Computed values

1. Y₃LuW₄N₁₂ (#5): optPBE-vdW (remark: doubtful) mean electron mass 1.55 electron masses
2. WMoS₃Te (#6): rev-vdW-DF2 mean electron mass 0.66 electron masses